Calculated properties

With r²SCAN+rVV10, we obtain for a free-standing (001) slab of polar orthorhombic (Pca21) Hf0.5Zr0.5O2 with 8 cation layers (polar axis c, Hf and Zr in alternate planes, with 2 H2O taken up on each face per 26 Å² cell, faces named by its polarization as cut) (remark: not checked against measurements; the film left that phase as it relaxed, and what it became depends on the search) an excess stress per surface in the direction of the 5.04 Å cell edge (positive values tensile) of -8.97 N/m, a surface excess stress per side of the slab, at right angles to the 5.04 Å cell axis (negative if compressive) of -9.12 N/m and a magnitude of the excess shear stress per face along the 5.04 Å cell edge of 0.00 N/m.